{"formula": "Nb6IrAl", "sg": "Pm-3", "xc": "HSE06", "min. optical phonon freq. at Γ (imag. as negative) [cm-1]": 124.2}
{"formula": "Zn2Cd3Se2Te3", "sg": "Imm2", "case": "at 2 GPa", "xc": "r2SCAN", "min. optical phonon freq. at Γ (imag. as negative) [cm-1]": 26.24}
{"formula": "HgZn2SeTe2", "sg": "Imm2", "xc": "PBEsol", "min. optical phonon freq. at Γ (imag. as negative) [cm-1]": 31.36, "orientation-averaged phonon thermal conductivity at 300 K [W m-1 K-1]": 2.921, "isotropic average of the lattice thermal conductivity tensor at 300 K in the absence of isotopic disorder [W m-1 K-1]": 2.946}
{"formula": "Cu2SiS3", "sg": "Imm2", "xc": "PBEsol", "min. optical phonon freq. at Γ (imag. as negative) [cm-1]": 70.44}
{"formula": "layered hexagonal MgMoN2", "case": "+1% uniaxial strain along [0001]", "xc": "PBEsol", "min. optical phonon freq. at Γ (imag. as negative) [cm-1]": 119.0, "orientation-averaged phonon thermal conductivity at 300 K [W m-1 K-1]": 52.64, "basal-plane (⊥ c) lattice thermal conductivity at T = 300 K [W m-1 K-1]": 65.50, "c-axis phonon thermal conductivity κph at T = 300 K [W m-1 K-1]": 26.93, "isotropic average of the lattice thermal conductivity tensor at 300 K in the absence of isotopic disorder [W m-1 K-1]": 64.06}
{"formula": "Hf3ZrN", "sg": "Pm-3m", "xc": "BEEF-vdW", "min. optical phonon freq. at Γ (imag. as negative) [cm-1]": 113.9}
{"formula": "LaLiZn2Al", "sg": "Imm2", "xc": "PBEsol", "min. optical phonon freq. at Γ (imag. as negative) [cm-1]": 46.92}
{"formula": "SrMg2H6", "sg": "P4/mmm", "case": "at 12 GPa", "xc": "optB86b-vdW", "min. optical phonon freq. at Γ (imag. as negative) [cm-1]": -273.0}